r²SCAN gives NaP5 (Pnma) an enthalpy of formation of -0.25 eV per atom.